Ba2MoSnAs4 [Pnma]
functional: r2SCAN meta-GGA
ΔH_f: -0.7 eV/atom

trirutile nickel(II) antimonate
functional: r2SCAN+U
compression modulus: 202 GPa

Li2NbO3 [Immm]
functional: r2SCAN meta-GGA
ΔH_f: -2.5 eV/atom

hcp elemental iron(20-23) [P63/mmc]
functional: r2SCAN meta-GGA
remark: perhaps lowered by a distortion
surface energy γ: 1.7 J m⁻²
experiment: Fe (bcc, Im-3m): mean surface energy = 2.1 J/m²